Computed values

formula, case, functional, remark, average length of the stretching bonds [Å]
otherwise H-covered Si(110), "band of the Si-H stretch of SiH3 bonded to Ge (2 modes per cell) at the reacting site after the step SiH4(g) → SiH3* + H* (at two bonded surface atoms (bare Ge and bare Ge)), 1.3 nm² cell", PBEsol, the product may have lower forms, 1.501
amorphous Al2O3 with 7.2 F per nm², "band of the Al-F stretch of F bonded to Al (the higher in wavenumber of 2 such; one mode per cell), 1.1 nm² cell", rev-vdW-DF2, "one small patch, and a learned potential made the glass", 1.646
α-cristobalite SiO₂(101) surface with 4.9 single silanol groups per nm², "band of the antisymmetric Hf-O stretch of O bonded to two Hf (mixed with the motion of the slab's own bonds; one mode per cell) at the reacting site after the step Hf-O-H* + HfCl4 → Hf-O-HfCl3* + HCl (earlier: HfCl4 binds at O-H and loses Cl as HCl, then H2O replaces the grafted group's Cl with OH, releasing HCl (three times)), 1.6 nm² cell", rev-vdW-DF2, the product may have lower forms, 1.963
Ge(100)-(2×1)-H phase with all dimers doubly occupied as H–Ge–Ge–H, "band of the antisymmetric Hf-Cl stretch of Cl bonded to Hf (2 modes per cell) at the reacting site after the step Ge-H* + HfCl4 → Ge-HfCl3* + HCl, 1.3 nm² cell", rev-vdW-DF2, the product may have lower forms, 2.312